Crystal & Space group & Case & Method & Specific surface energy [J/m^2] \\
\hline
Sc3AlO6 & R3 & (2-1-13) surface & DFT-r2SCAN & 1.7 \\
Ir3TbB2(11-21) & #191 & - & DFT-r2SCAN & 2.0 \\